a mean-field microkinetic model on optB88-vdW//rev-vdW-DF2 (worse than guessing on published processes) gives thermal ALD of Ru on Ru(10-11) from Ru(EtCp)(dmpd), then HCOOH (doses: 10 Pa for 2 s then 100 Pa for 10 s, with 5 s purges, dmpd: 2,4-dimethylpentadienyl) (remark: this model missed its lab check; the model has no sink for the precursor's carbon, so any that stays limits growth; no sign that the precursor is stable) a T_max of the ALD window (temperature scan from 50 to 400 °C) of 400 °C.
a mean-field microkinetic model on r2SCAN+rVV10//rev-vdW-DF2 (worse than guessing on published processes) gives thermal ALD of Ni on Ni(111) from Ni(iPr-dad)2, then N2H4 (doses: 10 Pa for 2 s then 100 Pa for 10 s, with 5 s purges, iPr-dad: 1,4-diisopropyl-1,4-diazabutadiene) (remark: this model missed its lab check; the model has no sink for the precursor's carbon, so any that stays limits growth; no sign that the precursor is stable; saturation is unsure, as dense layers rebuild the surface) a T_max of the ALD window (temperature scan from 50 to 400 °C) of 400 °C.